[r²SCAN] NiSbSc in F-43m, No. 216, on the lattice of LuNiSb: maximum local spin moment = 0.000 Bohr magnetons, Poisson's ratio (Voigt–Reuss–Hill average) = 0.198, longitudinal wave speed c_L in a polycrystal = 5.085 km/s, S-wave velocity of the polycrystalline material = 3.120 km/s, Θ_D (elastic) = 376.5 K